{"formula": "Nb5Pt intermetallic", "sg": "P-1", "xc": "HSE03", "V/N [A^3/atom]": 17}
{"formula": "Lu5ScIrO12", "sg": "P1", "xc": "r²SCAN", "remark": "doubtful", "hole effective mass (harmonic mean over directions) [mₑ]": 2.619}
{"formula": "ordered Mg0.25Cd0.5Zn0.25Te", "sg": "Pmm2", "case": "beryllium atom occupying a magnesium lattice site, 1 of 4 replaced", "xc": "MN15", "calculated largest gap near EF [eV]": 2.853, "calculated E_gap (HOMO-LUMO) [eV]": 2.853}
{"formula": "KSO4", "sg": "P-1", "case": "neutral potassium-site vacancy, vs. pure elements, 24 atoms/cell", "xc": "HSE", "remark": "doubtful: it includes the strain energy of another functional's geometry", "formation enthalpy [eV]": 5.9}